[r²SCAN+rVV10] BaAl₂TeI₆ in P1, #1: atomic volume = 41 Å³ per atom
[r²SCAN+rVV10, calibrated] Cs2SnH2F4 in C2/m: ¹¹⁹Sn isomer shift = 0.80 mm/s
[HSE] Ba₂PCl in R-3m, #166: calculated bandgap = 1.8 eV
[DD-r²SCANH with spin-orbit coupling] Tl2TeO3 in Pmn21: calculated bandgap = 3.4 eV